Calculations on Co6Pd3C (space group P63/mmc) with DFT-r2SCAN yield a shear modulus of 44 GPa and a Young's modulus of 122 GPa.

With DFT-r2SCAN, we obtain for Al1 O4 P1 (space group P-1, No. 2) a shear modulus of 45 GPa and a Young's modulus of 104 GPa. In the lab, Al1 O4 P1 (berlinite, P3121) shows a shear modulus of 33 GPa (single crystal, 298 K, isotropic average).